DFT results

rVV10 run on AuI (C2/m), 2D sheet, 2 layers finished: mean nearest-neighbor separation = 2.668 Å, z_max − z_min of the atomic positions = 10.30 Å, average layer spacing d_avg = 6.473 Å
DFT-HSE06 run on SrP (P-62m), substitutional Te on the P site (site 1 of 2), 1 in 18 (remark: doubtful: a missing or small moment may come from starting with too little spin, or none) finished: calculated widest band gap in the vicinity of the Fermi level = 0.697 eV, calculated gap between the highest occupied and lowest unoccupied levels = 0.000 eV
DFT-r2SCAN run on Ca2IrPd3Sn4 (P-4m2) finished: cell length a = 4.394 Å, c-axis lattice parameter = 11.33 Å
PET-OMAD-S (machine-learned potential) run on CaCu2Al2 (P4/nmm) finished: lowest zone-center optical phonon frequency (negative if imaginary) = 49.48 1/cm